Within GFN1-xTB (tight binding), SnSi7 (Cmm2) is found to have a mean atomic volume of 24 Å3/atom. orthorhombic SiTiZr (Ima2, orthorhombic) was studied in DFT (r2SCAN), where its ρ(300 K) equals 28 μΩ-cm. CdTe (P42/mnm) was studied in LDA (VWN), where its calculated lowest direct band-gap energy E_dir equals 0.527 eV. Measurements on CdTe (F-43m) find a band gap of 1.5 eV (bulk). tetragonal AgAl3Mn2 (P4/mmm, tetragonal) was studied in DFT (r2SCAN), where its net spin moment equals 0.9 μ_B/atom. Within hybrid DFT (HSE06), Ge6S5Te (C2/m) is found to have a calculated band gap Eg of 0.3 eV. Within v2-sregTM, orthorhombic InN4ScY2 (Cmmm, orthorhombic) is found to have a reciprocal of the direction-averaged inverse hole effective mass of 0.402 mₑ. Y2C3N6 (C2/m) (-3% biaxial strain in the (001) plane) was studied in DFT-PBEsol, where its E_strained − E_unstrained equals 12.52 meV atom⁻¹ and its avg. in-plane stress (+ = tension) equals -5.628 GPa. Within hybrid DFT (HSE06), AlInNb2O8 (P2) is found to have a calculated band gap Eg of 4.9 eV. hexagonal CY2 (P63/mmc, hexagonal) was studied in DFT (r2SCAN), where its formation energy from the elements equals -0.4 eV/atom. cubic HgKRbTe (F-43m, cubic) was studied in PET-OMat-S (machine-learned potential), where its mean atomic volume equals 40 Å3/atom. Sc3Zn2Sn (P4/mmm) was studied in DFT-PBEsol, where its lowest optical phonon frequency at Γ (imaginary shown as negative) equals 80.97 cm⁻¹, its ab-plane electron-phonon resistivity at room temperature equals 27.59 μΩ-cm, its phonon-limited resistivity along the c axis at room temperature equals 70.77 μΩ-cm, its λep equals 0.172 and its conduction-electron mean free path at room temperature equals 7.088 nm. InAl4P3As2 (R3m) (at 3 GPa) was studied in DFT (r2SCAN), where its a-axis lattice constant equals 3.943 Å, its c lattice constant equals 48.33 Å, its crystallographic density Dx equals 3.564 g/cm^3, its average nearest-neighbour interatomic distance equals 2.376 Å, its smallest first-neighbour distance of indium equals 2.472 Å and its longest In–neighbour distance in the first coordination sphere equals 2.595 Å. Within MACE-MPA-0 (machine-learned potential), Ti6HfAl (P-6m2) is found to have a formation energy from the elements of -0.1 eV/atom. Ir4Tl4AlB (C2/m) was studied in DFT-PBEsol, where its near-Fermi-level density of states (DOS, window half-width ≈ 0.2 eV) equals 0.369 states/eV per atom. Y2AgSn (Amm2) was studied in MS-PBEl, where its near-Fermi-level density of states (DOS, window half-width ≈ 0.2 eV) equals 0.709 states/eV per atom and its average electron speed at the Fermi level equals 2.987 10⁵ m/s. tetragonal Ba2BrO3Tl (P4/nmm, tetragonal) was studied in DFT-PBEsol, where its calculated lowest direct band-gap energy E_dir equals 1.077 eV.